formula & system & theory & remark & thermodynamic charge-state transition energy (0/-2) measured from the valence band top of amorphous InGa$_3$Zn$_2$O$_8$ [eV] & E$_{CBM}$(a-InGa$_3$Zn$_2$O$_8$) − ε(0/-2) [eV] & thermodynamic charge-state transition energy (0/-2) measured from the valence band top of amorphous HfO$_2$ [eV] & E$_{CBM}$(a-HfO$_2$) − ε(0/-2) [eV] \\
\hline
O_i point defect near the interface of a-HfO$_2$ on a-InGa$_3$Zn$_2$O$_8$ & 6.3 Å into the amorphous InGa3Zn2O8 from interface 1, bonded to 1 Ga + 1 O at charge +1, bonded to 1 Ga + 1 In + 2 Zn at charge -2 & HSE & one site in one model; the glass itself may hold the carrier; not converged with the cell's size; this method missed its lab check & 2.16 & 0.71 & 1.78 & 3.77 \\